Simulation summary

crystal & system & functional & remark & initial-state Zr 3d binding energy shift due to the defect, for a single atom 2.0 Å from the defect centre [eV] & initial-state Hf 4f binding energy shift due to the defect, for a single atom 2.0 Å from the defect centre [eV] & defect-induced initial-state O 1s binding-energy shift for one atom 2.2 Å from the defect center (lower-valued of 2 site types at that distance) [eV] & defect-induced initial-state O 1s binding-energy shift for one atom 2.2 Å from the defect center (higher-valued of 2 site types at that distance) [eV] & initial-state O 1s binding energy shift due to the defect, for a single atom 2.3 Å from the defect centre [eV] & defect-induced initial-state O 1s binding-energy shift for one atom 2.5 Å from the defect center (lower-valued of 2 site types at that distance) [eV] \\
\hline
orthorhombic Hf$_{0.5}$Zr$_{0.5}$O$_{2}$(100) film on an amorphous SiO$_{2}$ substrate & interstitial H (charge -1; 1.1 Å into the orthorhombic Hf0.5Zr0.5O2 from the interface; nearest its centre are H at 0.0 Å, Zr at 2.0 Å and Hf at 2.0 Å) in a stack & PBEsol on HSE06 geometries & atoms' shifts narrowly missed their lab check; one small model of the interface; the alloy is an ordered stand-in & -0.51 & -0.30 & -0.44 & -0.19 & -0.22 & -0.39 \\